Crystal  Symmetry  Case  Functional  Remark  Result
BaCuAuO4  No. 12  -  r²SCAN  -  volume 16.6 Å³ per atom
Zr2O  No. 58  -  r²SCAN  -  shear modulus 102 GPa; Young's modulus 254 GPa
Gd2ZrO5  No. 63  -  HSE  -  calculated least direct gap 5.59 eV; calculated band gap with spin-orbit coupling 5.46 eV
Ac2O3  No. 12  -  GGA-PBEsol  -  bulk modulus 101 GPa
TiRuTe  No. 216  -  DD-RSH-CAM with spin-orbit coupling  -  calculated excess of the least direct gap over the band gap by DD-RSH-CAM 0.20 eV
NaTa3Ir3CuSnGeSb2  R3m  (0001) surface  r²SCAN  may be polar  surface energy 0.64 J/m²
K2Na2Sn2Sb2IBr(11-26) surface  No. 160  -  r²SCAN+rVV10  may be polar  surface energy 0.48 J/m²
fluorite-type CoSi2  -  -  r²SCAN, for the best-conducting or the mean polarisation  above a zero of ε1 at 1.93 eV that is too damped to count  energy of the lowest plasmon for the best-conducting or the mean polarisation 21.21 eV
Sn11GeSe24  P-3m1  -  r²SCAN  -  shear modulus 24 GPa; Young's modulus 59 GPa
AgMgF5  Imma  (211) surface  r²SCAN  -  surface energy 0.57 J/m²
Cu2AuTaTe4  No. 28  -  DD-r²SCANH with spin-orbit coupling  -  calculated band gap 1.48 eV
CuAu2Zn3  P-3m1  -  r²SCAN  -  spin polarisation of the current, negative for the minority spin 0.00 %; lowest plasma frequency of any direction 8.42 eV; highest plasma frequency of any direction 8.95 eV; resistivity times mean free path 8.9 10⁻¹⁶ Ω m²; resistivity times mean free path, along the best axis 8.6 10⁻¹⁶ Ω m²; resistivity times mean free path, along the worst axis 9.4 10⁻¹⁶ Ω m²
PtAuTe4  P-3m1  element: Au  r²SCAN+rVV10  -  quadrupole splitting of ¹⁹⁷Au 0.45 mm/s
KAgMo6S6  No. 174  -  r²SCAN  -  net moment 0.00 μB per atom
Mg5RhPb  No. 123  -  r²SCAN  -  width of the hyperbolic range of photon energy 0.00 eV; chroma C* 3; lightness L* 84; redness a* -3; yellowness b* 1; least plasma energy over polarisations 4.93 eV
MgInS2  No. 227  -  r²SCAN  -  root-mean-square Fermi velocity 5.35 10⁵ m/s; plasma frequency along a 3.60 eV; plasma frequency along b 3.60 eV; plasma frequency along c 3.60 eV